PET-MAD-S 1.6 (machine-learned potential) predicts that ScAlGa₂N₄ (R3m, No. 160) (-0.8% (0001) biaxial strain) has a cell volume per atom of 9.4 Å³ per atom.
vdW-DF-cx predicts that a two-dimensional crystal of TiZrBi₂Br₂ (remark: doubtful) has a density of states N(E) averaged over approximately EF ± 0.2 eV of 0.561 states/eV per atom.
LDA predicts that Cu₃In (P3̄m1, No. 164) (at a pressure of 2 GPa) has a relative volume change of -1.572 %.
PET-MAD-S 1.6 (machine-learned potential) gives SnMgGe₂N₄ (Cm, No. 8) a cell volume per atom of 13.3 Å³ per atom.
vdW-DF-cx gives Hg4ZnTe5 (Imm2) a formation energy of -0.14 eV/atom.
GGA-PBE predicts that θ-TaN (P6̄m2, No. 187) (+2.4% (0001) biaxial strain) has an electronic density of states at the Fermi level N(EF) of 0.036 states/eV per atom, a total energy per atom referenced to zero strain of 29.09 meV/atom and an average in-plane stress (σxx + σyy)/2 (tensile > 0) of 17.04 GPa.
r²SCAN predicts that Ba4Ta2O9 (P63/m) (+2.4% biaxial strain in the (0001) plane) has a computed minimum vertical band gap of 4.579 eV.
r²SCAN gives HfWN₂ (P6̄m2, No. 187) (+3% [11̄00] uniaxial strain) a mean transverse strain ε_trans of -1.010 %.